Calculated properties

Crystal  Symmetry  System  Theory  Remark  Result
a Ga vacancy with added 2 H near the interface of Al2O3 on GaN(0001)  -  3.4 Å into the GaN from interface 1, the Ga face, (0001), of GaN against Al2O3  DFT-r2SCAN  one site in one model; a metastable level in HSE06; includes a wider rearrangement of the stack; an unsure charge correction; the same calculation in HSE06 missed its lab check  transition level above valence band of GaN (+5/+4) 0.00 eV
Ti  P6₃/mmc  suspended 0.44 nm diameter [0001]-oriented nanowire, 4 atoms per repeat  RPBE on rescaled r2SCAN geometries  this method missed its lab check on elements' work functions  work function 3.42 eV
normal Si–O bond close to the interface of nitrided SiO₂ on Si(001)  -  0.9 Å into the amorphous SiO2 from interface 1, total charge 0, reaction: among the atoms of Si-O + H2O, a step that breaks O-H and forms Si-O and O-H  DFT-r2SCAN  one path at one site in one model; the reactants have a lower arrangement; not checked against measurements  energy of the initial state relative to the neutral site alone and H2O in the gas -0.14 eV
non-crystalline In–Ga–Zn oxide with [In]:[Ga]:[Zn] = 2:1:2  -  O atom (bonded to 1 In, 1 Ga and 2 Zn; 2.74 Å from the defect) at an O vacancy holding one H (charge -1; as H on metal; the missing O was bonded to 1 Ga and 3 Zn; nearest metals Zn at 1.7 Å, Ga at 2.1 Å, Zn at 2.5 Å, Zn at 2.8 Å and In at 2.8 Å)  DFT-r2SCAN  such values missed their lab check; a learned potential made the glass; it may ionize in a larger cell; metals trap two of the electrons, and in HSE06 such forms are almost never as stable as charge +1  quadrupole coupling C_Q of ¹⁷O 2.48 MHz; field-gradient asymmetry η 0.75
vacant O site in amorphous In–Ga oxide (In:Ga = 1:5)  -  mean over sites  HSE06 (relaxed in HSE06) + transition-state theory with r2SCAN prefactors  a learned potential made the glass; not checked against measurements; leaves out hops that are too fast for the theory, which lowers the mean  log10 of the lowest-barrier hop's rate per second (charge +2, the vacancy moves, at 100 °C) 2.3; log10 of the lowest-barrier hop's rate per second (charge +2, the vacancy moves, at 250 °C) 5.3; log10 of the lowest-barrier hop's rate per second (charge +2, the vacancy moves, at 400 °C) 7.0
Ru  P6₃/mmc  H_i–S_Ru defect pair, 96-site supercell, 2.17 Å apart, sharing no host neighbours, H beside 3 Ru  DFT-r2SCAN  -  displacement of S off the lattice site 0.65 Å
MgAl2O4 spinel  Fd-3m  Ru on Al's site, in the growth that favours it most, with chemical potentials relative to the elements of 0 eV for Ru and -5.72 eV for Al  r2SCAN with HSE06 band edges  not checked against measurements  formation energy with Fermi level at valence band top (charge +2) -3.81 eV; formation energy with Fermi level at valence band top (charge +1) -2.23 eV; formation energy with Fermi level at valence band top (charge 0) 0.79 eV; formation energy with Fermi level at valence band top (charge -1) 5.31 eV; formation energy with Fermi level at valence band top (charge -2) 12.72 eV; formation energy with Fermi level in mid gap 0.79 eV
GaAlAs₂ (P-4m2) with a substitutional Si concentration of 6.8×10²⁰/cm³ (3.12% of As lattice sites)  -  ordered alloy, periodic array of neutral dopants, at the undoped r2SCAN lattice, no spin-orbit coupling  HSE06 on r2SCAN geometries  not checked against measurements  shift of the valence band edge on doping (aligned at the host's cores) 0.147 eV; spectral weight kept by the valence band edge 94 %; share of the valence band edge on Si 5.1 %; shift of the conduction band edge on doping (aligned at the host's cores) 0.053 eV; spectral weight kept by the conduction band edge 96 %; share of the conduction band edge on Si 0.4 %
Mg in place of one N atom 0.8 Å below the N-terminated ε-TaN(10-11) surface  -  Mg relaxes off the site  r2SCAN+rVV10 on rescaled rev-vdW-DF2 geometries  the same calculation in rev-vdW-DF2 missed its lab check on pure metals; reference state: metastable, as a structure with a displaced host atom lies over 1 eV lower  segregation energy (from the like site 4.8 Å deep, negative if this site is favored) -9.23 eV
α-cristobalite SiO2(101) with 4.9 Si-CH3 per nm²  -  etch step (*O)3Si(CH3) + HF(g) + HF(g) → (*O)2SiF(CH3) + *OH + HF(g) (HF breaking the Si-O back bond, with a second HF as the proton's relay), 1.63 nm² cell  HSE06-D3(BJ)//r2SCAN+rVV10  r2SCAN+rVV10 missed its lab check on barriers; a better way to the gas may need less; a higher saddle may lie on the way; the saddle covers only a later part of the step  overall barrier (largest rise from any state to a later one, desorption included) 1.48 eV
glassy Ga₂O₃  -  Ga atom (bonded to 4 O; 2.88 Å from the defect) at interstitial H (charge -1; as a hydroxyl; nearest metals Ga at 2.4 Å, Ga at 2.4 Å, Ga at 2.9 Å, Ga at 3.3 Å and Ga at 3.4 Å)  LAK on r2SCAN geometries  such values missed their lab check; a learned potential made the glass; metals trap two of the electrons; includes a lasting rearrangement of the glass  quadrupole coupling C_Q of ⁷¹Ga 13.8 MHz
amorphous In-Zn mixed oxide with a molar In-to-Zn ratio of 1:2  -  Zn atom (neighbours O at 1.91, 1.99 and 2.11 Å; H at 1.63 Å; nearest metal Zn at 2.67 Å; 1.63 Å from the defect) at an O vacancy holding one H (charge +1; as H on metal; the missing O was bonded to 1 In and 3 Zn; nearest metals Zn at 1.9 Å, Zn at 1.9 Å, In at 2.4 Å, Zn at 2.8 Å and In at 3.0 Å)  HSE06 ΔSCF on r2SCAN geometries  not checked against measurements; a learned potential made the glass; includes a lasting rearrangement of the glass; without the cell's charged background, about 0.2 eV higher per unit of positive charge  core-level Zn 2p binding-energy shift (relative to its element's mean in the defect-free film) 0.40 eV